Relaxed structures from a DFT study of a free-standing (101) film of 5 cation layers cut from tetragonal (P42/nmc) ZrO2; indexed on a 3.6 × 3.6 × 5.2 Å cell, with 4 × (O replaced by 2 F) on each face per 45 Å² cell

They can include metastable forms, forms that only their symmetry keeps from distorting, and reference structures, such as a clean host or a free molecule. Many lattices were held, and may come from another functional. Learned potentials proposed many of the starting structures, and made any amorphous part.

A film (16 F, 32 O and 20 Zr atoms), relaxed in r2SCAN+rVV10:
68
Lattice="7.1895 0 0 3.5947 6.3247 0 0 0 30.4" pbc="T T F"
F 5.295 1.208 7.024
F 2.847 2.689 7.822
F 8.811 4.807 7.922
F 3.158 0.137 8.074
F 7.428 2.455 8.229
F 3.794 6.226 8.349
O 5.33 3.648 8.694
Zr 5.442 1.461 8.873
Zr 3.454 4.293 9.103
Zr 7.124 4.654 9.216
Zr 1.886 1.385 9.292
O 3.751 2.077 9.949
F 8.834 3.432 9.915
O 5.639 5.894 10.096
O 8.69 6.015 10.069
F 7.086 1.419 10.269
O 3.619 4.464 11.138
O 6.877 4.088 11.158
O 1.861 1.591 11.63
O 5.394 1.608 12.04
Zr 9.053 5.779 12.147
Zr 3.633 2.571 12.21
Zr 5.442 5.633 12.151
Zr 7.262 2.432 12.333
O 7.2 6.292 12.823
O 7.263 0.162 12.851
O 8.95 3.848 13.013
O 5.257 3.86 13.169
O 3.466 2.273 14.224
O 7.24 2.362 14.357
O 8.999 5.947 14.615
O 5.404 5.976 14.691
Zr 7.189 0.431 15.199
Zr 3.599 0.468 15.248
Zr 5.396 3.707 15.2
Zr 8.987 3.668 15.151
O 3.586 4.485 15.709
O 7.181 4.515 15.783
O 5.342 1.776 16.041
O 1.925 1.861 16.174
O 7.323 0.277 17.23
O 3.634 0.288 17.384
O 5.322 3.976 17.547
O 8.979 4.165 17.576
Zr 5.323 1.703 18.066
Zr 1.762 1.567 18.188
Zr 3.547 4.828 18.246
Zr 7.127 4.682 18.251
O 7.19 2.528 18.36
O 3.534 2.544 18.767
O 5.704 0.046 19.239
O 5.369 5.998 19.261
F 5.498 2.716 20.131
O 7.487 4.446 20.331
O 3.35 4.567 20.302
F 3.75 0.706 20.485
O 1.645 2.061 20.451
Zr 3.51 2.751 21.108
Zr 9.054 5.807 21.182
Zr 5.535 6.169 21.295
Zr 7.142 2.676 21.527
O 7.252 0.489 21.703
F 5.192 4.238 22.051
F 5.156 1.683 22.172
F 9.425 4 22.325
F 7.367 5.655 22.477
F 2.546 1.448 22.578
F 7.287 2.929 23.376

A film (16 F, 32 O and 20 Zr atoms), relaxed in r2SCAN+rVV10:
68
Lattice="7.1895 0 0 3.5947 6.3247 0 0 0 29.4" pbc="T T F"
F 1.39 0.986 7.021
F 6.375 2.623 7.126
F 9.971 6.111 7.249
F 5.073 4.655 7.377
F 3.672 2.226 7.596
F 7.452 5.99 7.819
Zr 5.399 1.227 8.348
O 8.889 3.639 8.41
Zr 6.882 4.156 8.595
Zr 3.472 4.684 8.731
Zr 1.858 1.527 8.767
O 7.122 2.009 9.346
F 5.071 3.222 9.305
O 5.184 5.866 9.514
O 9.413 6.068 9.645
F 3.744 1.253 9.766
O 7.168 4.39 10.603
O 3.383 4.204 10.738
O 1.818 1.693 11.104
O 5.454 1.576 11.531
Zr 5.453 5.694 11.593
Zr 7.225 2.538 11.72
Zr 9.071 5.708 11.692
Zr 3.661 2.446 11.829
O 0.112 0.084 12.322
O 3.573 0.126 12.332
O 8.872 3.84 12.621
O 5.369 3.882 12.569
O 3.547 2.345 13.819
O 7.154 2.334 13.779
O 9.026 5.979 14.075
O 5.415 5.949 14.223
Zr 3.636 0.433 14.74
Zr 7.212 0.48 14.703
Zr 5.438 3.696 14.678
Zr 9.012 3.683 14.665
O 7.239 4.53 15.196
O 3.612 4.476 15.302
O 1.749 1.796 15.585
O 5.353 1.821 15.601
O 3.589 0.267 16.832
O 7.046 0.299 16.755
O 5.505 4.069 17.047
O 8.964 4.012 17.082
Zr 1.868 1.705 17.575
Zr 5.428 1.603 17.659
Zr 3.679 4.764 17.686
Zr 7.248 4.77 17.806
O 3.661 2.571 17.861
O 7.206 2.451 18.286
O 5.178 6.263 18.642
O 8.959 6.082 18.793
F 1.941 2.889 19.629
O 4.017 4.402 19.741
O 6.974 4.599 19.878
F 3.267 0.924 20.084
O 5.322 2.137 20.052
Zr 7.245 2.618 20.633
Zr 5.264 5.783 20.655
Zr 8.677 6.318 20.796
O 7.093 0.507 20.98
Zr 3.598 2.92 21.043
F 9.247 4.483 21.571
F 1.873 1.926 21.802
F 6.865 5.814 22.01
F 4.575 4.361 22.139
F 4.57 1.523 22.267
F 6.777 3.157 22.379

A film (16 F, 32 O and 20 Zr atoms), relaxed in r2SCAN+rVV10:
68
Lattice="7.1895 0 0 3.5947 6.3247 0 0 0 30.4" pbc="T T F"
F 1.406 0.975 6.996
F 6.391 2.606 7.112
F 9.994 6.091 7.243
F 5.085 4.636 7.365
F 3.689 2.195 7.574
F 7.475 5.96 7.799
Zr 5.416 1.206 8.336
O 8.915 3.62 8.413
Zr 6.898 4.133 8.584
Zr 1.88 1.507 8.744
Zr 3.49 4.672 8.724
O 7.14 1.985 9.327
F 5.082 3.2 9.287
O 5.209 5.849 9.492
O 9.428 6.051 9.642
F 3.765 1.232 9.749
O 7.166 4.358 10.591
O 3.43 4.213 10.744
O 1.847 1.684 11.074
O 5.462 1.572 11.535
Zr 5.469 5.668 11.567
Zr 7.252 2.509 11.708
Zr 9.105 5.701 11.699
Zr 3.67 2.442 11.825
O 0.148 0.108 12.298
O 3.587 0.095 12.326
O 8.899 3.819 12.6
O 5.365 3.881 12.587
O 3.518 2.32 13.817
O 7.187 2.337 13.764
O 9.076 5.952 14.05
O 5.42 5.944 14.266
Zr 3.678 0.409 14.704
Zr 7.238 0.503 14.725
Zr 9.02 3.643 14.655
Zr 5.468 3.7 14.688
O 7.274 4.525 15.191
O 3.612 4.426 15.359
O 5.396 1.781 15.537
O 1.671 1.845 15.662
O 3.582 0.306 16.749
O 7.085 0.276 16.785
O 5.526 4.004 17.004
O 8.969 4.009 17.231
Zr 5.425 1.587 17.596
Zr 3.709 4.709 17.627
Zr 1.82 1.688 17.696
Zr 7.23 4.876 17.812
O 3.676 2.528 17.957
O 7.131 2.397 18.45
O 5.329 6.178 18.642
O 8.815 6.25 18.807
F 3.909 4.352 19.715
F 1.998 2.404 19.833
O 6.862 4.572 19.763
O 7.295 0.645 20.741
O 5.232 2.243 20.806
Zr 7.223 2.774 20.756
Zr 5.387 5.714 20.757
Zr 5.294 0.116 20.979
O 3.261 0.655 21.239
F 9.039 4.346 21.182
Zr 3.36 2.779 21.625
F 6.532 4.22 22.079
F 4.162 4.688 22.11
F 1.373 2.303 22.296
F 5.529 0.111 22.869
F 3.792 2.431 23.404

A film (16 F, 32 O and 20 Zr atoms), relaxed in r2SCAN+rVV10:
68
Lattice="7.1895 0 0 3.5947 6.3247 0 0 0 30.7" pbc="T T F"
F 1.728 1.307 6.976
F 4.414 4.459 7.657
F 6.606 2.891 7.982
F 4.158 1.706 8.078
F 7.004 0.366 8.321
F 6.713 5.786 8.389
Zr 1.955 1.306 8.833
O 2.084 3.422 8.836
Zr 7.484 4.168 9.364
Zr 3.607 4.782 9.356
Zr 5.606 1.486 9.457
F 5.274 3.524 9.895
O 8.98 5.809 9.997
O 7.495 2.143 10.119
F 3.506 1.518 10.32
O 5.01 6.053 10.282
O 3.279 4.147 11.355
O 7.229 4.423 11.358
O 5.515 1.585 11.658
Zr 9.033 5.601 12.244
O 1.832 1.606 12.252
Zr 5.47 5.789 12.316
Zr 3.704 2.425 12.422
Zr 7.271 2.55 12.397
O 3.718 0.173 12.911
O 7.168 0.018 12.99
O 5.379 3.819 13.147
O 8.801 3.901 13.349
O 3.654 2.334 14.426
O 7.094 2.308 14.45
O 5.455 5.973 14.696
O 8.964 5.966 14.9
Zr 7.218 0.421 15.31
Zr 5.376 3.653 15.252
Zr 3.605 0.493 15.443
Zr 8.953 3.725 15.388
O 3.612 4.504 15.801
O 7.121 4.495 16.001
O 1.886 1.836 16.245
O 5.326 1.814 16.269
O 0.178 0.246 17.349
O 3.603 0.326 17.548
O 9.003 4.123 17.708
O 5.264 3.972 17.789
Zr 1.712 1.597 18.299
Zr 5.278 1.72 18.273
O 7.15 2.538 18.446
Zr 7.106 4.681 18.383
Zr 3.542 4.869 18.452
O 3.468 2.558 19.038
O 5.348 6.048 19.339
O 9.296 6.321 19.341
F 5.477 2.626 20.379
O 7.566 4.416 20.417
O 1.488 2.002 20.578
O 3.598 4.66 20.698
F 3.709 0.621 20.804
Zr 3.378 2.658 21.24
Zr 8.971 5.686 21.34
Zr 5.094 6.302 21.333
O 6.899 0.722 21.86
Zr 7.028 2.838 21.866
F 5.863 4.683 22.309
F 9.169 3.779 22.376
F 4.824 2.439 22.621
F 2.376 1.254 22.715
F 8.163 6.009 23.038
F 7.255 2.836 23.724
